{"formula": "film of cubic SrF2(110) on CaFe2O4-type SrY2O4(001), fit 2", "xc": "r2SCAN+rVV10", "ideal work of separation (W_sep) [J/m2]": 0.902, "shortest interatomic distance across the interface [Å]": 2.28, "dipole potential step across the interface [eV]": -1.40}